Calculated properties

Q: What does r2SCAN meta-GGA give for BeK2O2 (P21/c)?
A: The electron mass (at 4° from the normal to the ab plane) is 0.45 m_e, the electron mass (along b) is 0.48 m_e and the electron mass (at 4° from a) is 0.53 m_e.

Task: estimate the r²SCAN shifted to the HSE06 gap result for LuSeO3F (P21/c).
Answer: onset of direct absorption at 1 per μm 6.05 eV, calculated onset above band gap 0.19 eV, onset of direct absorption at 10 per μm 6.11 eV, direct absorption at 589 nm 0.00 per μm and efficiency of an ideal solar cell 0.5 μm thick by direct absorption 0.0 %

Task: estimate the r²SCAN+rVV10 result for BaZn (P63/mmc).
Answer: shear modulus 5.2 GPa, Young's modulus 13.8 GPa, Poisson ratio 0.33, density 4.32 g/cm³, hydrostatic bulk modulus 11.3 GPa and universal anisotropy index 1.4

Q: What does HSE06 hybrid DFT give for BiI3O9 (P21/c)?
A: The calculated band gap is 4.25 eV.